{"compound": "Cs₃Pm₂SmTe₆", "space_group": "C2/m", "method": "HSE06", "remark": "4f levels left out", "calculated minimum direct energy gap [eV]": 2.44, "calculated Eg (with SOC) [eV]": 1.58, "calculated lowest direct bandgap including spin-orbit interaction [eV]": 2.31}
{"compound": "FIK₂", "space_group": "P4/nmm", "method": "HSE06", "calculated minimum direct energy gap [eV]": 5.44, "calculated Eg (with SOC) [eV]": 5.10, "calculated lowest direct bandgap including spin-orbit interaction [eV]": 5.11}